We ran rev-vdW-DF2 on the reaction CH2CHC* → CHCHC* + H* on Rh(211) (remark: not checked against measurements) and found that its ΔE of reaction with adsorbates at infinite separation is -0.27 eV.

When the reaction Si-H + H2 → Si-H + H2 of one molecule with one Si-H bond in hydrogenated amorphous silicon, with 10% H (modelled as H12Si108) (at one 1.49 Å bond picked as typical, with the attacked Si bonded to 1 H and 3 Si, and the leaving H to 1 Si) is calculated with PBE0-D3(BJ) on r2SCAN+rVV10 geometries (remark: the same calculation in r2SCAN+rVV10 missed its lab check on reaction energies; a learned potential made the glass; some cells of the glass have a lower form; an exchange, so it measures only a rearrangement of the glass), the net reaction energy (zero at infinitely separated molecule and glass, byproduct evolved as free gas, exothermic negative) is 0.00 eV.

When the reaction CH3C(CH2)CH3* → CH3C(CH2)CH2* + H* on Mo(111) is calculated with rev-vdW-DF2 (remark: not checked against measurements), the ΔE of reaction with adsorbates at infinite separation is -0.38 eV.

We ran ωB97M-V//r2SCAN+rVV10 on the reaction Ru(dmbd)(CO)3 → Ru(dmbd)(CO)2* + CO (Ru(dmbd)(CO)3 = tricarbonyl(2,3-dimethylbutadiene)ruthenium) at a full inhibitor layer of acetic acid (bound by AcOH + NH2* → C2H3O2* + NH3; 4.3 per nm²), less one molecule per cell, on amorphous Si3N4 with 4.3 NH2 and 4.3 NH per nm² (1.16 nm² cell) (remark: not checked against measurements; its edge-sharing tetrahedra may be unusually reactive; one patch of a glass that a learned potential made; the separated products may be too high; the slab has a lower form) and found that its reaction energy including product desorption, relative to the separated reactants is 0.23 eV.

We ran rev-vdW-DF2 on the reaction Ru(cymene)(tmm)* + O* → Ru(cymene)* + CH2C(CH2)CH2O* on Ru(0001) (cymene: p-cymene, tmm: trimethylenemethane) (remark: this method puts whole depositions too far uphill) and found that its ΔE of reaction with adsorbates at infinite separation is -1.79 eV.

We ran rev-vdW-DF2//r2SCAN+rVV10 on the reaction [C4H9O3P]H* + HfCl4 → [C4H9O3P]HfCl3* + HCl at a full inhibitor layer of butylphosphonic acid (bound by BuPO3H2 → PC4H10O3* + ½ H2; 5.6 per nm²), less one molecule per cell, on bare (100) face of TiN (1.78 nm² periodic slab model) (remark: not checked against measurements; the separated products may be too high) and found that its reaction energy including product desorption, relative to the separated reactants is 1.17 eV.

We ran rev-vdW-DF2 on the dissociation of adsorbed CHCHCHO into adsorbed CHCHCH and O on Cu(111) (remark: not checked against measurements) and found that its ΔE of reaction with adsorbates at infinite separation is 0.64 eV.

We ran r2SCAN+rVV10//rev-vdW-DF2 on the dissociation of NH* into H* and N* on Si-terminated C49 TiSi<sub>2</sub>(021) (lattice parameters a < c < b) (remark: not checked against measurements) and found that its ΔE of reaction with adsorbates at infinite separation is -0.13 eV.